learned potential, on a structure that it relaxed and DFT didn't gives the (11-20) surface of Ca4IrO6 (R-3c) (slab: large) an E_ads of N2 (MLIP energy and geometry, no DFT relaxation) of -0.24 eV.